| Formula | Symmetry | Method | Density of states within about 0.2 eV of the Fermi level [states/eV per atom] | Shear modulus (Hill average) [GPa] | Young's modulus (Hill average) [GPa] | Elastic constant C11 [GPa] | Elastic constant C12 [GPa] | Elastic constant C13 [GPa] |
|---|---|---|---|---|---|---|---|---|
| Y4Al2O | I4/mmm | PBEsol | 0.612 | 32.98 | 85.85 | 154.3 | 43.32 | 36.31 |